Simulation summary

According to r2SCAN, the (100) surface of Ca2Pt4Ga3Al (space group P-4m2) (ending in CaPt2GaAl over CaPt2Ga2 and, on the other side, ending in CaPt2Ga2 over CaPt2GaAl) has an avg. surface energy γs of 1.24 J/m² and a mean direction-averaged surface stress (tensile positive) of 1.2 N/m.
At the r2SCAN level, the (110) surface of AgZn2GaSe4 (space group I-42m) (ending in AgGaSe2 over Se and, on the other side, ending in Se over 2 Zn) shows an avg. surface energy γs of 0.38 J/m² and a mean direction-averaged surface stress (tensile positive) of 0.5 N/m.
According to r2SCAN, a (001) slab of tetragonal Hf5Si4 (space group P4_12_12) (outermost layer Hf, subsurface Hf and Si and, on the other side, outermost layer Hf, subsurface Si) has an avg. surface energy γs of 2.18 J/m² and a mean direction-averaged surface stress (tensile positive) of 1.8 N/m.
According to r2SCAN, a (101) slab of tetragonal BeCdSi2As4 (space group I-4) (outermost layer Cd, subsurface As and, on the other side, outermost layer As, subsurface Be) has an avg. surface energy γs of 0.92 J/m² and a mean direction-averaged surface stress (tensile positive) of 2.1 N/m.
According to r2SCAN, the (100) surface of Co2RhPt (space group P4/mmm) (ending in CoRh over CoPt and, on the other side, ending in CoPt over CoRh) has an avg. surface energy γs of 2.20 J/m² and a mean direction-averaged surface stress (tensile positive) of 2.8 N/m.
At the r2SCAN level, a (10-11) slab of rhombohedral Zr2Co3Ir (space group R-3m) (outermost layer a half layer of Zr, subsurface Co and, on the other side, outermost layer a half layer of Zr, subsurface Co2Ir) shows an avg. surface energy γs of 2.45 J/m² and a mean direction-averaged surface stress (tensile positive) of 2.6 N/m.
At the r2SCAN level, a (001) slab of orthorhombic BaCaSn3 (space group Cmce) (outermost layer 2 Ba, subsurface BaSn and, on the other side, outermost layer BaSn, subsurface 2 Sn) shows an avg. surface energy γs of 0.61 J/m² and a mean direction-averaged surface stress (tensile positive) of 0.4 N/m.
At the r2SCAN level, a (100) slab of tetragonal Fe6GaGe (space group P4/mmm) (outermost layer 4 Fe, subsurface Fe2GaGe and, on the other side, outermost layer Fe2GaGe, subsurface 4 Fe) shows an avg. surface energy γs of 2.15 J/m² and a mean direction-averaged surface stress (tensile positive) of 2.6 N/m.
At the r2SCAN level, a (210) slab of tetragonal Mg2Ir5GaB2 (space group P4/mbm) (outermost layer Mg, subsurface IrGa (out of Ir3Ga) and Mg and, on the other side, outermost layer Mg, subsurface 2 Ir (out of Ir3Ga) and Mg) shows an avg. surface energy γs of 2.18 J/m² and a mean direction-averaged surface stress (tensile positive) of 2.5 N/m.
According to r2SCAN, the (10-11) surface of HfCo3B2 (space group P6/mmm) (ending in Co over B and, on the other side, ending in B over HfCo2) has an avg. surface energy γs of 3.10 J/m² and a mean direction-averaged surface stress (tensile positive) of 1.4 N/m.
At the r2SCAN level, a (100) slab of inverse perovskite Sc3InN (outermost layer ScIn, subsurface Sc2N and, on the other side, outermost layer Sc2N, subsurface ScIn) shows an avg. surface energy γs of 1.46 J/m² and a mean direction-averaged surface stress (tensile positive) of 2.1 N/m.
At the r2SCAN level, the (20-1) surface of Hg2Ge2AsP3 (space group C2) (ending in Hg over P and, on the other side, ending in P over Ge) shows an avg. surface energy γs of 0.67 J/m² and a mean direction-averaged surface stress (tensile positive) of -0.2 N/m.
According to r2SCAN, a (001) slab of tetragonal La2InGa (space group P4/mmm) (outermost layer In, subsurface La and, on the other side, outermost layer La, subsurface Ga) has an avg. surface energy γs of 1.08 J/m² and a mean direction-averaged surface stress (tensile positive) of 1.0 N/m.
At the r2SCAN level, a (0001) slab of rhombohedral Ta6Fe7 (space group R-3m) (outermost layer 2 Ta, subsurface Ta and, on the other side, outermost layer Ta, subsurface 3 Fe) shows an avg. surface energy γs of 3.05 J/m² and a mean direction-averaged surface stress (tensile positive) of 2.9 N/m.
According to r2SCAN, a (01-12) slab of rhombohedral Y5Zr3N8 (space group R-3m) (outermost layer Y2Zr2N4, subsurface Y3ZrN4 and, on the other side, outermost layer Y3ZrN4, subsurface Y2Zr2N4) has an avg. surface energy γs of 1.32 J/m² and a mean direction-averaged surface stress (tensile positive) of 2.7 N/m.
At the r2SCAN level, a (001) slab of monoclinic Ba2In3Sn (space group Cm) (outermost layer Ba, subsurface Sn and, on the other side, outermost layer Ba, subsurface In) shows an avg. surface energy γs of 0.37 J/m² and a mean direction-averaged surface stress (tensile positive) of 0.6 N/m.
At the r2SCAN level, the (100) surface of ZrMn4Al8 (space group I4/mmm) (ending in ZrAl4 over Al and, on the other side, ending in Al over Al and 4 Mn) shows an avg. surface energy γs of 1.55 J/m² and a mean direction-averaged surface stress (tensile positive) of 0.7 N/m.
According to r2SCAN, a (111) slab of cubic PrNi4Cd (space group F-43m) (outermost layer Ni, subsurface Pr and, on the other side, outermost layer Cd, subsurface 3 Ni) has an avg. surface energy γs of 1.69 J/m² and a mean direction-averaged surface stress (tensile positive) of 2.2 N/m.
According to r2SCAN, a (0001) slab of hexagonal BaAg2 (space group P6/mmm) (outermost layer Ba, subsurface 2 Ag and, on the other side, outermost layer 2 Ag, subsurface Ba) has an avg. surface energy γs of 0.69 J/m² and a mean direction-averaged surface stress (tensile positive) of 0.4 N/m.
At the r2SCAN level, a (001) slab of orthorhombic BaCu2P4 (space group Fddd) (outermost layer Ba, subsurface 2 P and, on the other side, outermost layer 2 P, subsurface Cu) shows an avg. surface energy γs of 0.83 J/m² and a mean direction-averaged surface stress (tensile positive) of 0.4 N/m.
According to r2SCAN+U, a (001) slab of monoclinic Cs2NaMnF6 (space group C2/m) (outermost layer a half layer of Na, subsurface Cs and, on the other side, outermost layer a half layer of Na, subsurface F) has an avg. surface energy γs of 0.44 J/m², an occupied surface-state energy referenced to the valence band top of 0.41 eV, a depth of empty surface states below the conduction band minimum of 0.13 eV and a mean direction-averaged surface stress (tensile positive) of 0.0 N/m.
At the r2SCAN+rVV10 level, the (10-11) surface of Sn2TeSe (space group R3m) (ending in half a plane of Se over Te and, on the other side, ending in half a plane of Se over Sn) shows an avg. surface energy γs of 0.43 J/m² and a mean direction-averaged surface stress (tensile positive) of 0.9 N/m.
At the r2SCAN level, a (101) slab of tetragonal LaCoIn5 (space group P4/mmm) (outermost layer In, subsurface In and CoIn and, on the other side, outermost layer La, subsurface In) shows an avg. surface energy γs of 0.98 J/m² and a mean direction-averaged surface stress (tensile positive) of 1.3 N/m.
At the r2SCAN+U level, a (110) slab of triclinic Zn2V3O8 (space group P1) (outermost layer a half layer of Zn, subsurface 2 O, V, 2 O, Zn and V2O3 and, on the other side, outermost layer a half layer of Zn, subsurface O) shows an avg. surface energy γs of 0.97 J/m² and a mean direction-averaged surface stress (tensile positive) of 0.0 N/m.
According to r2SCAN, a (10-11) slab of rhombohedral Ti5C4N (space group R-3m) (outermost layer a half layer of C, subsurface Ti and N and, on the other side, outermost layer a half layer of C, subsurface Ti, C, Ti, C, Ti and C) has an avg. surface energy γs of 3.80 J/m² and a mean direction-averaged surface stress (tensile positive) of -1.4 N/m.
According to r2SCAN+rVV10, a (110) slab of monoclinic Cd2Sn2Sb3As (space group C2) (outermost layer Sb, subsurface Sn and Sb and, on the other side, outermost layer Cd, subsurface Sb) has an avg. surface energy γs of 0.61 J/m² and a mean direction-averaged surface stress (tensile positive) of 0.3 N/m.
At the r2SCAN level, a (100) slab of monoclinic Cr4As3 (space group Cm) (outermost layer As, subsurface Cr and, on the other side, outermost layer As, subsurface Cr and CrAs) shows an avg. surface energy γs of 1.19 J/m² and a mean direction-averaged surface stress (tensile positive) of 0.6 N/m.
At the r2SCAN level, a (112) slab of cristobalite-type BPO4 (space group I-4) (outermost layer a half layer of O, subsurface 2 O and BP and, on the other side, outermost layer a half layer of O, subsurface BP) shows an avg. surface energy γs of 0.90 J/m², an occupied surface-state energy referenced to the valence band top of 1.71 eV and a mean direction-averaged surface stress (tensile positive) of 0.0 N/m.
At the r2SCAN level, a (100) slab of tetragonal Ti5NbSb2 (space group P-4m2) (outermost layer a half layer of Ti, subsurface TiNbSb and, on the other side, outermost layer a half layer of Ti, subsurface Ti2Sb) shows an avg. surface energy γs of 1.72 J/m² and a mean direction-averaged surface stress (tensile positive) of 1.9 N/m.
At the r2SCAN level, a (001) slab of V5SiB2 T2 phase (outermost layer Si, subsurface 2 V and, on the other side, outermost layer 2 V, subsurface VB2) shows an avg. surface energy γs of 3.18 J/m² and a mean direction-averaged surface stress (tensile positive) of 2.6 N/m.
At the r2SCAN level, the (001) surface of V5Si (space group Cmmm) (ending in V2Si over 3 V and, on the other side, ending in 3 V over V2Si) shows an avg. surface energy γs of 2.38 J/m² and a mean direction-averaged surface stress (tensile positive) of 2.6 N/m.
At the r2SCAN level, a (001) slab of orthorhombic Sr3Tl5 (space group Cmcm) (outermost layer a half layer of Tl, subsurface 2 Sr and, on the other side, outermost layer a half layer of Tl, subsurface SrTl3) shows an avg. surface energy γs of 0.62 J/m² and a mean direction-averaged surface stress (tensile positive) of 0.6 N/m.